ScMg2Ru [P4mm] by DFT (r2SCAN) -> electrons per atom (filled shells, Sc 3d) 1.9, band centre from the Fermi level (filled shells, Sc 3d) -1.66 eV, electrons per atom (filled shells, Ru 4d) 7.8, band centre from the Fermi level (filled shells, Ru 4d) -1.74 eV
Sc5Co4Ag [P4/mmm] by DFT (r2SCAN) -> electrons per atom (filled shells, Sc 3d) 2.0, band centre from the Fermi level (filled shells, Sc 3d) -1.69 eV, electrons per atom (filled shells, Co 3d) 7.9, band centre from the Fermi level (filled shells, Co 3d) -1.73 eV, electrons per atom (filled shells, Ag 4d) 9.8, band centre from the Fermi level (filled shells, Ag 4d) -5.28 eV
Sr2LiSi3 [Fddd, no. 70] by DFT (r2SCAN) -> electrons per atom (filled shells, Si 3p) 3.5, band centre from the Fermi level (filled shells, Si 3p) -2.57 eV
copper germanium selenide [P31m, no. 157] by DFT (r2SCAN) -> electrons per atom (filled shells, Cu 3d) 9.7, band centre from the Fermi level (filled shells, Cu 3d) -2.50 eV, electrons per atom (filled shells, Ge 4s) 1.5, band centre from the Fermi level (filled shells, Ge 4s) -9.69 eV, electrons per atom (filled shells, Ge 4p) 2.2, electrons per atom (filled shells, Se 4p) 4.6
AuPd4Nb [C2/m, no. 12] by DFT (r2SCAN) -> electrons per atom (filled shells, Nb 4d) 4.0, band centre from the Fermi level (filled shells, Nb 4d) -2.91 eV, electrons per atom (filled shells, Pd 4d) 9.3, band centre from the Fermi level (filled shells, Pd 4d) -3.03 eV, electrons per atom (filled shells, Au 5d) 9.6, band centre from the Fermi level (filled shells, Au 5d) -4.83 eV
TlPm(SeO4)2 [C2/m] by DFT (r2SCAN) -> electrons per atom (filled shells, Tl 6s) 2.0, band centre from the valence band top (filled shells, Tl 6s) -1.73 eV, electrons per atom (filled shells, Tl 6p) 0.4, band centre from the valence band top (filled shells, Tl 6p) -2.43 eV, electrons per atom (filled shells, Pm 5d) 1.1, band centre from the valence band top (filled shells, Pm 5d) -3.33 eV
In2Pt2Pd5 [C2/m, no. 12] by DFT (r2SCAN) -> electrons per atom (filled shells, Pd 4d) 9.3, band centre from the Fermi level (filled shells, Pd 4d) -2.64 eV, electrons per atom (filled shells, Pt 5d) 9.1, band centre from the Fermi level (filled shells, Pt 5d) -2.83 eV, electrons per atom (filled shells, In 5s) 1.0, band centre from the Fermi level (filled shells, In 5s) -6.72 eV
Ga3Cu2Sr2 [C2/m, no. 12] by DFT (r2SCAN) -> electrons per atom (filled shells, Cu 3d) 9.7, band centre from the Fermi level (filled shells, Cu 3d) -3.47 eV, electrons per atom (filled shells, Ga 4s) 1.3, band centre from the Fermi level (filled shells, Ga 4s) -6.39 eV, electrons per atom (filled shells, Ga 4p) 2.7, band centre from the Fermi level (filled shells, Ga 4p) -2.75 eV
Pd6La6P17 [I-43m, no. 217] by DFT (r2SCAN) -> electrons per atom (filled shells, La 5d) 2.0, band centre from the Fermi level (filled shells, La 5d) -3.36 eV, electrons per atom (filled shells, La 4f) 0.2, band centre from the Fermi level (filled shells, La 4f) -2.27 eV, electrons per atom (filled shells, Pd 4d) 9.1, band centre from the Fermi level (filled shells, Pd 4d) -4.21 eV
Rh4WMg3 [I4/mmm, no. 139] by DFT (r2SCAN) -> electrons per atom (filled shells, W 5d) 4.8, band centre from the Fermi level (filled shells, W 5d) -3.86 eV, electrons per atom (filled shells, Rh 4d) 8.6, band centre from the Fermi level (filled shells, Rh 4d) -3.01 eV
C13H14N2O3 [P21] by r2SCAN+rVV10 -> electrons per atom (filled shells, N 2p) 3.1, band centre from the valence band top (filled shells, N 2p) -4.34 eV
Al2CuIr [Cmme, no. 67] by DFT (r2SCAN) -> electrons per atom (filled shells, Ir 5d) 8.2, band centre from the Fermi level (filled shells, Ir 5d) -4.02 eV, electrons per atom (filled shells, Cu 3d) 9.7, band centre from the Fermi level (filled shells, Cu 3d) -4.17 eV, electrons per atom (filled shells, Al 3p) 2.3, band centre from the Fermi level (filled shells, Al 3p) -5.23 eV
YCa5S6 [C2/m, no. 12] by DFT (r2SCAN) -> electrons per atom (filled shells, Y 4d) 2.0, electrons per atom (filled shells, S 3p) 5.3, band centre from the Fermi level (filled shells, S 3p) -4.76 eV
Ni4Sc5Ge6 [Immm, no. 71] by DFT (r2SCAN) -> electrons per atom (filled shells, Sc 3d) 1.9, band centre from the Fermi level (filled shells, Sc 3d) -2.20 eV, electrons per atom (filled shells, Ni 3d) 8.9, band centre from the Fermi level (filled shells, Ni 3d) -2.15 eV, electrons per atom (filled shells, Ge 4s) 1.4, band centre from the Fermi level (filled shells, Ge 4s) -9.33 eV
C10H26Cl2MgN6O8 [P-1, no. 2] by r2SCAN+rVV10 -> electrons per atom (filled shells, N 2p) 3.7, band centre from the valence band top (filled shells, N 2p) -4.95 eV, electrons per atom (filled shells, H 1s) 0.5, band centre from the valence band top (filled shells, H 1s) -6.39 eV, electrons per atom (filled shells, C 2p) 2.6, band centre from the valence band top (filled shells, C 2p) -5.57 eV
CaLaNiFeO6 [Pc] by r2SCAN+U -> electrons per atom (filled shells, Fe 3d) 5.6, band centre from the Fermi level (filled shells, Fe 3d) -6.18 eV, electrons per atom (filled shells, O 2p) 5.0, band centre from the Fermi level (filled shells, O 2p) -2.84 eV
SnMn5O12 [C2/m, no. 12] by r2SCAN+U+rVV10 -> electrons per atom (filled shells, Mn 3d) 4.8, band centre from the valence band top (filled shells, Mn 3d) -3.82 eV, electrons per atom (filled shells, Sn 5s) 0.6, band centre from the valence band top (filled shells, Sn 5s) -6.22 eV, electrons per atom (filled shells, Sn 5p) 0.8, band centre from the valence band top (filled shells, Sn 5p) -4.18 eV
SnAg [P6_3/mmc, no. 194] by DFT (r2SCAN) -> electrons per atom (filled shells, Ag 4d) 9.8, band centre from the Fermi level (filled shells, Ag 4d) -5.36 eV, electrons per atom (filled shells, Sn 5s) 1.7, band centre from the Fermi level (filled shells, Sn 5s) -7.08 eV, electrons per atom (filled shells, Sn 5p) 2.7, band centre from the Fermi level (filled shells, Sn 5p) -2.84 eV
Y8Ge5As [I-4, no. 82] by DFT (r2SCAN) -> electrons per atom (filled shells, Y 4d) 2.0, band centre from the Fermi level (filled shells, Y 4d) -2.53 eV, electrons per atom (filled shells, Ge 4s) 1.4, band centre from the Fermi level (filled shells, Ge 4s) -8.50 eV, electrons per atom (filled shells, Ge 4p) 3.2, band centre from the Fermi level (filled shells, Ge 4p) -2.22 eV
CrNa3Rb3Br8 [C2/m, no. 12] by r2SCAN+U+rVV10 -> electrons per atom (filled shells, Rb 4p) 6.0, band centre from the valence band top (filled shells, Rb 4p) -10.81 eV, electrons per atom (filled shells, Cr 3d) 4.6, band centre from the valence band top (filled shells, Cr 3d) -1.81 eV, electrons per atom (filled shells, Br 4p) 5.7, band centre from the valence band top (filled shells, Br 4p) -2.61 eV
SnPtMgLi [F-43m, no. 216] by DFT (r2SCAN) -> electrons per atom (filled shells, Pt 5d) 9.3, band centre from the Fermi level (filled shells, Pt 5d) -3.62 eV, electrons per atom (filled shells, Sn 5s) 1.5, band centre from the Fermi level (filled shells, Sn 5s) -8.16 eV, electrons per atom (filled shells, Sn 5p) 3.6, band centre from the Fermi level (filled shells, Sn 5p) -3.35 eV
Sc2Hf2BiSb [I4mm] by DFT (r2SCAN) -> electrons per atom (filled shells, Sc 3d) 1.9, band centre from the Fermi level (filled shells, Sc 3d) -1.66 eV, electrons per atom (filled shells, Hf 5d) 3.2, band centre from the Fermi level (filled shells, Hf 5d) -1.68 eV, electrons per atom (filled shells, Bi 6s) 1.6, band centre from the Fermi level (filled shells, Bi 6s) -11.81 eV
Ta2Ga2Cu3CaO12 [Pn-3, no. 201] by r2SCAN+U -> electrons per atom (filled shells, Cu 3d) 9.2, band centre from the valence band top (filled shells, Cu 3d) -3.27 eV, electrons per atom (filled shells, Ga 4s) 0.5, band centre from the valence band top (filled shells, Ga 4s) -6.39 eV, electrons per atom (filled shells, Ga 4p) 0.7, band centre from the valence band top (filled shells, Ga 4p) -4.40 eV
MnLi3Cl6 [P2_1/c, no. 14] by r2SCAN+U -> electrons per atom (filled shells, Mn 3d) 5.0, band centre from the valence band top (filled shells, Mn 3d) -3.54 eV, electrons per atom (filled shells, Cl 3p) 5.6, band centre from the valence band top (filled shells, Cl 3p) -1.74 eV